With the Wannier-Mott model (on r²SCAN's masses and permittivity), we obtain for defect chalcopyrite cadmium indium telluride (I4̄) an exciton Bohr radius (Wannier-Mott model) of 48.7 Å and an E_b (Wannier-Mott) of 0.018 eV. With DD-RSH-CAM with spin-orbit coupling, we obtain for AlTh2SiN5 (Ima2) a calculated bandgap energy of 2.98 eV. With r²SCAN+rVV10, we obtain for demicheleite-(I) (bismuth sulfide iodide) (Pnma) a static dielectric constant κ of 38.7. With GW (G0W0 from r²SCAN), we obtain for CsTlTi₂O₅ (Cm) (start: r²SCAN) a calculated bandgap energy of 4.73 eV. Calculations on Ti₂SiAs₃ (P4̄m2) with PBE yield an enthalpy of formation of -0.62 eV atom⁻¹. Calculations on NaSr₂Ni₃N₃ (Pmmm) with r²SCAN+rVV10 yield a magnetic moment per atom of 0.00 μB per atom. Calculations on La₂In (Cmmm) with r²SCAN yield a magnetic moment per atom of 0.00 μB per atom. In the lab, KN3 (I4/mcm) shows an electronic permittivity of 2.3. Calculations on potassium azide (P4/mmm) with r²SCAN yield an ε_inf of 2.36, a lowest optical phonon frequency ω_opt(Γ) of 87 cm⁻¹ and an ω_max(Γ) with LO–TO splitting of 2235 cm⁻¹. Calculations on LiSi₆S (R3̄m) with a calculation of masses (PBEsol's bands fitted to HSE06's, without spin-orbit coupling) yield an assured HSE06 electron DOS effective mass of 2.07 m₀. With DD-RSH-CAM with spin-orbit coupling, we obtain for Cs₂AgIrF₆ (Fm3̄m) a calculated bandgap energy of 6.29 eV. With r²SCAN, we obtain for potassium trichlorostannate (R3c) a K_0 of 7 GPa. With r²SCAN+rVV10, we obtain for sodium aluminium diphosphate (P2₁/c) a magnetic moment per atom of 0.00 μB per atom. With r²SCAN+rVV10, we obtain for Mn2ZnAs2 (C2/m) a largest local moment of 4.00 μ_B, a μ_0M_s of 0.00 T and a ferromagnetic stabilization energy relative to the lowest competing magnetic order of -256 meV per magnetic atom. With r²SCAN, we obtain for SrCuN (P4₂/mmc) a magnetic moment per atom of 0.00 μB per atom. With r²SCAN, we obtain for Sr₂Y₅As₅ (I4/mmm) a mean atomic volume of 29.7 Å³/atom. Calculations on Zr2SeS2 (C2/m) with r²SCAN, from the optical spectrum yield an intraband plasma energy ħω_p of 3.64 eV.